Simulation summary

When a neutral vacant Sb site (next to 4 In) in In5Al2P4Sb3 [Cm, monoclinic] (vs. pure elements, 42 atoms/cell) is calculated with rev-vdW-DF2 (remark: doubtful: it includes the strain energy of another functional's geometry), the formation energy is 0.9 eV.
We ran SevenNet-0 (machine-learned potential) on ScPt2Zn [I-4m2, tetragonal] and found that its shear modulus (Hill average) is 25.30 GPa, its Young's modulus (Hill average) is 72.15 GPa, its elastic constant C11 is 203.5 GPa, its elastic constant C12 is 167.6 GPa, its elastic constant C13 is 139.3 GPa and its elastic constant C33 is 179.0 GPa.
When the MnNi2Zn(110) surface [Fm-3m, cubic] (8.0 Å thick film) is calculated with hybrid DFT (HSE06), the work function is 4.3 eV.
When the TiRhSi(100) surface [Pnma, orthorhombic] (6.2 Å thick film) is calculated with DFT (PBEsol), the computed band gap is 0.0 eV.
When Rb2CuF5 [P4/mmm, tetragonal] is calculated with PBEsol+DMFT, the largest lasting moment of a d shell in the paramagnet is 1.788 μB and the largest instantaneous moment of a d shell is 1.837 μB.
We ran SG4 on PtCu3Zn4 [Pmma, orthorhombic] and found that its density of states within about 0.4 eV of the Fermi level is 0.297 states/eV per atom.
When the (11-20) surface of Zr2WVC4 [R3m] (4.7 Å film) is calculated with r2SCAN+SOC, the density of states within about 0.2 eV of the Fermi level is 0.408 states/eV per atom.
We ran PBEsol+SOC on a neutral vacant P site (site 1 of 6) in GaB2P3 [Cm, monoclinic] (24-atom simulation cell) and found that its net spin moment of the cell is 0.957 μB, its largest spin moment on one atom is 0.252 μB and its largest orbital moment on one atom, in size is 0.000 μB.
We ran DFT (PBEsol) on neutral interstitial Se in KCr5Se8 [C2/m, monoclinic] (28-atom simulation cell) and found that its net spin moment of the cell is 30 μB and its largest spin moment on one atom is 2.942 μB.
We ran vdW-DF-cx on AlB3N3As [Pm, monoclinic] and found that its density of states within about 0.4 eV of the Fermi level is 0.157 states/eV per atom.
We ran DFT (PBEsol) on Y substituting for Sc in ScAu [Pm-3m] (1 in 16) and found that its substitution energy is 0.0 eV.
When a neutral O interstitial in Nb2PtSi2 [C2/m, monoclinic] (vs. pure elements, 30 atoms/cell) is calculated with OFR2 (remark: doubtful: it includes the strain energy of another functional's geometry), the formation energy is -1.8 eV.